Calculated properties

| compound | symmetry | functional | calculated bandgap [eV] | experiment |
|---|---|---|---|---|
| rock-salt zinc oxide | Fm-3m | HSE06@PBE | 2.65 | ZnO (wurtzite, P63mc): band gap 3.37 eV (bulk) |
| Sn2S3Se | Cm | HSE06@PBE | 1.25 | - |